Computed values

Pd2Si(11-21) on Te2O5(001); r2SCAN+rVV10 (remark: this method failed a lab check: work of separation); work of separation W_sep: 1.19 J m-2
Bi2OS2(001) on SrHCl(001); r2SCAN+rVV10; work of separation W_sep: 0.467 J m-2; shortest nearest-neighbour distance across the interface: 3.12 Å; interface dipole barrier: -0.303 eV